First-principles data

monoclinic O2Zr, La_Zr-Cl_O associate, charge -1, spin 1/2, on the O site with 3 Zr at a mean 2.09 Å, about C1 symmetry, nucleus: Zr with 7 O at 2.06 to 2.30 Å, 3.09 Å from the atom with the most spin; DD-PBE0 on HSE06 geometries (remark: hardly checked against measurements for such a metal; much of the isotropic part may be the PAW potential's error; the isotropic part is numerically unsure by about 3 MHz; the orbital term is left out, and may be large; the isotropic part lacks core polarization); isotropic ⁹¹Zr HFCC 35.9 MHz